{"compound": "Al self-interstitial atom diffusing along the Σ5 (310) symmetric [001] tilt grain boundary in IrAl with the CsCl structure", "method": "PBEsol", "remark": "not checked against measurements", "segregation energy relative to the same defect in bulk IrAl (negative = favourable) [eV]": -7.71}